DFT results

carbon in Fd-3m, substitutional palladium (Pd(C)), +1 charge state with 1 unpaired e⁻
functional: HSE06
remark: rough, as its spin state depends on the k-points
separation between the palladium atom and each of its 4 nearest carbon atoms: 1.84 angstrom
Pd–C bond-stretching stiffness for each of the 4 C atoms closest to Pd: 27.3 eV/Å²